Calculated properties

Formula; Case; Theory; Remark; CTL (+2/+1) relative to the o-Hf0.5Zr0.5O2 VBM [eV]; CTL (+1/0) relative to the o-Hf0.5Zr0.5O2 VBM [eV]; CTL (0/-2) relative to the o-Hf0.5Zr0.5O2 VBM [eV]
O vacancy near the o-Hf0.5Zr0.5O2(100)/a-SiO2 interface; 4.5 Å into orthorhombic Hf0.5Zr0.5O2 from interface 2, site bonded to 1 Hf + 2 Zr; TASK; "one site in one model; the same calculation in HSE06 missed its lab check"; 2.94; 3.66; 4.71